At the RPBE//rev-vdW-DF2 level, the reaction CH3CH2OH* → CH3CH2O* + H* on Ru(0001) precovered with 1.3 PhEt per nm² (1.59 nm² cell, PhEt: ethylbenzene) (remark: the reactant is unbound in this method, so this means little) shows an activation barrier from the adsorbed reactant of 0.88 eV.
At the optB88-vdW//rev-vdW-DF2 level, the elementary step HBr* → Br* + H* on the Si-terminated (111) surface of C54-TiSi2 (remark: the same calculation in rev-vdW-DF2 missed its lab check; the saddle is mainly another motion than the bond's breaking) shows an activation barrier from the adsorbed reactant of 0.01 eV and an energy of the transition state relative to the gas-phase reactant of -0.29 eV.
At the r²SCAN+rVV10//rev-vdW-DF2 level, the surface reaction Mo(CH3)Cl_ads → MoCl_ads + CH3_ads over Mo(321) (remark: the same calculation in rev-vdW-DF2 missed its lab check) shows an activation barrier from the adsorbed reactant of 0.20 eV.
According to optB88-vdW//rev-vdW-DF2, the loss of one I atom from adsorbed CH3I to the Ni/Si-terminated NiSi(111) surface, leaving CH3* and I* (remark: the same calculation in rev-vdW-DF2 missed its lab check) has an activation barrier from the adsorbed reactant of 0.61 eV and an energy of the transition state relative to the gas-phase reactant of -0.03 eV.
At the RPBE//rev-vdW-DF2 level, H2O* → OH* + H* on Pt(111) shows an activation barrier from the adsorbed reactant of 1.00 eV and an energy of the transition state relative to the gas-phase reactant of 1.01 eV.
At the optB88-vdW//rev-vdW-DF2 level, the SiH2F2* → SiH2F* + F* step on the Si-terminated PtSi(011) slab (axes b < a < c) (remark: the same calculation in rev-vdW-DF2 missed its lab check) shows an activation barrier from the adsorbed reactant of 0.73 eV and an energy of the transition state relative to the gas-phase reactant of 0.43 eV.
According to optB88-vdW//rev-vdW-DF2, the splitting of surface-bound CH2NH into surface-bound CH2N and one hydrogen adatom on the molybdenum/silicon-terminated (110) face of tetragonal MoSi2 (remark: the same calculation in rev-vdW-DF2 missed its lab check) has an activation barrier from the adsorbed reactant of 1.47 eV and an energy of the transition state relative to the gas-phase reactant of -0.61 eV.
At the optB88-vdW//rev-vdW-DF2 level, the loss of one H atom from adsorbed CH3CC to the Al/Rh-terminated RhAl(110) surface, leaving CH2CC* and H* (remark: the same calculation in rev-vdW-DF2 missed its lab check) shows an activation barrier from the adsorbed reactant of 1.27 eV.
At the RPBE//rev-vdW-DF2 level, the loss of one H atom from adsorbed SiHCl to the Co/Si-terminated CoSi2(110) surface, leaving SiCl* and H* (remark: the top lies below the separated reactants or products) shows an activation barrier from the adsorbed reactant of -0.03 eV.
According to optB88-vdW//rev-vdW-DF2, the reaction CHF3* → CF3* + H* on Rh(111) (remark: the same calculation in rev-vdW-DF2 missed its lab check) has an activation barrier from the adsorbed reactant of 0.99 eV and an energy of the transition state relative to the gas-phase reactant of 0.73 eV.
At the rev-vdW-DF2 level, the reaction MoO(NH)Cl* → MoONCl* + H* on Mo/N-terminated β-Mo2N(001) (remark: this method missed its lab check) shows an activation barrier from the adsorbed reactant of 0.97 eV.
According to r²SCAN+rVV10//rev-vdW-DF2, the surface reaction CHCHO_ads → HCO_ads + CH_ads over Ir(211) (remark: the same calculation in rev-vdW-DF2 missed its lab check) has an activation barrier from the adsorbed reactant of 1.02 eV.
According to r²SCAN+rVV10//rev-vdW-DF2, the reaction AlHCl* → AlH* + Cl* on W(110) (remark: the same calculation in rev-vdW-DF2 missed its lab check) has an activation barrier from the adsorbed reactant of 0.60 eV.
At the rev-vdW-DF2 level, SiH3SiHSiH3(a) → SiH3SiH(a) + SiH3(a) on the (110) face of CsCl-prototype RuSi terminated by both Ru and Si (remark: this method missed its lab check; a bond is so stretched that an adsorbate may be little more than its pieces; the surface itself rearranges; only an estimate, as no saddle converged) shows an activation barrier from the adsorbed reactant of 0.62 eV.
According to r²SCAN+rVV10//rev-vdW-DF2, the surface reaction CH3C(C)(CH2)NH2_ads → CH3C(C)NH2_ads + CH2_ads over Co(0001) (remark: the same calculation in rev-vdW-DF2 missed its lab check) has an activation barrier from the adsorbed reactant of 0.43 eV.
According to optB88-vdW//rev-vdW-DF2, the elementary step Al(CH3CH(CH2)CH3)F2* → AlF2* + CH3CH(CH2)CH3* over γ-TiAl(110) with Al termination (remark: the same calculation in rev-vdW-DF2 missed its lab check; the top lies below the separated reactants or products) has an activation barrier from the adsorbed reactant of 0.59 eV and an energy of the transition state relative to the gas-phase reactant of -1.51 eV.
At the rev-vdW-DF2 level, the loss of one H atom from adsorbed NH2CH2CH2N to the Al/Ni-terminated NiAl(110) surface, leaving NHCH2CH2N* and H* (remark: this method missed its lab check) shows an activation barrier from the adsorbed reactant of 1.07 eV.
At the optB88-vdW//rev-vdW-DF2 level, the elementary step C2H5* + * → CH3CH* + H* on NiSi2(111) with Si termination (remark: the same calculation in rev-vdW-DF2 missed its lab check) shows an activation barrier from the adsorbed reactant of 1.85 eV.
At the optB88-vdW//rev-vdW-DF2 level, CH3C(N)NC(CH2)O* → CH3C(N)NCCH2* + O* on Cu(111) (remark: the same calculation in rev-vdW-DF2 missed its lab check) shows an activation barrier from the adsorbed reactant of 1.36 eV.
According to r²SCAN+rVV10//rev-vdW-DF2, the reaction Ta(CO)* → Ta* + CO* on Al-terminated Al3Ta(110) (remark: the same calculation in rev-vdW-DF2 missed its lab check) has an activation barrier from the adsorbed reactant of 1.82 eV.
According to RPBE//rev-vdW-DF2, CoH(PF3)4* dissociation into CoH(PF3)3* and PF3* on the Co/Si-terminated CoSi(100) surface (remark: only an estimate, as no saddle converged; the reactant is unbound in this method, so this means little) has an activation barrier from the adsorbed reactant of 1.00 eV.
According to rev-vdW-DF2, the reaction AlH3(N(CH3)3)* → AlH2(N(CH3)3)* + H* on Al-terminated RuAl(100) precovered with 14.9 Al per nm² (1.07 nm² cell) (remark: this method missed its lab check on clean surfaces' barriers; a bond is so stretched that an adsorbate may be little more than its pieces; an adsorbed state may be short-lived; the layer is metastable) has an activation barrier from the adsorbed reactant of 0.11 eV.
At the r²SCAN+rVV10//rev-vdW-DF2 level, C4* (star) → CCC* + C* on Mo3Si(110) (Si-terminated) (star-C4: three bare carbon atoms around a fourth) (remark: the same calculation in rev-vdW-DF2 missed its lab check; the surface itself rearranges) shows an activation barrier from the adsorbed reactant of 0.26 eV.
According to RPBE//rev-vdW-DF2, the step Al(acac)(CH<sub>3</sub>)<sub>2</sub>_ads → Al(CH<sub>3</sub>)<sub>2</sub>_ads + acac_ads on the Al/Ir-terminated IrAl(110) slab (acac: acetylacetonate) (remark: a bond is so stretched that an adsorbate may be little more than its pieces; the saddle has no imaginary mode on a rigid slab; the barrier may be far too high, as the path may not begin at the reactant's lowest pose; DFT didn't follow the whole path; the reactant is unbound in this method, so this means little) has an activation barrier from the adsorbed reactant of 1.20 eV.
According to RPBE//rev-vdW-DF2, the cleavage of chain-like *C6 into 2 *CCC on the Si-terminated (10-12) facet of NbSi2 (chain-C6: a chain of bare carbon atoms) (remark: the surface itself rearranges) has an activation barrier from the adsorbed reactant of 1.50 eV.
According to rev-vdW-DF2, the loss of the N(CH3)2 ligand from Ti(N(CH3)2)* to give Ti* + N(CH3)2* on the Al termination of Al3Ti(110) (remark: this method missed its lab check; the program warned about an electronic state) has an activation barrier from the adsorbed reactant of 0.87 eV.
According to RPBE//rev-vdW-DF2, the reaction Co(tmeda)* → Co(CH3N(CH2)CH2CH2N(CH3)CH3)* + H* on Al/Co-terminated CoAl(110) (tmeda: tetramethylethylenediamine) (remark: may include the slab's own magnetism; the program warned about an electronic state) has an activation barrier from the adsorbed reactant of 1.17 eV.
At the optB88-vdW//rev-vdW-DF2 level, the reaction Ti(CH3CH(CH3)OH)(CH3CH(CH3)O)2(NH)* → Ti(CH3CH(CH3)O)2(NH)* + CH3CH(CH3)OH* on N/Ti-terminated TiN(100) (remark: the same calculation in rev-vdW-DF2 missed its lab check) shows an activation barrier from the adsorbed reactant of 0.50 eV.
According to optB88-vdW//rev-vdW-DF2, the surface reaction CH2NC(a) → CH2(a) + CN(a) over Ni-terminated Ni2Si(100) (δ phase, axes b < a < c) (remark: the same calculation in rev-vdW-DF2 missed its lab check) has an activation barrier from the adsorbed reactant of 0.79 eV.
At the r²SCAN+rVV10//rev-vdW-DF2 level, the fragmentation Ta(CH3O)(NH)(a) → Ta(NH)(a) + CH3O(a) on (10-11)-oriented ε-TaN with nitrogen termination (remark: the same calculation in rev-vdW-DF2 missed its lab check) shows an activation barrier from the adsorbed reactant of 1.02 eV.